Computed values

With hybrid DFT (HSE06), we obtain for monoclinic Tl3TmTeSe5 [Cm] (remark: 4f levels left out) a theoretical energy band gap of 0.80 eV. With hybrid DFT (HSE06), we obtain for Li2AgVO4 [I-42m] a theoretical energy band gap of 3.37 eV. With hybrid DFT (HSE06), we obtain for triclinic CsLiAs2O6 [P1] a theoretical energy band gap of 5.23 eV. Calculations on triclinic Be4Cl3F5 [P1] with hybrid DFT (HSE06) yield a theoretical energy band gap of 8.02 eV.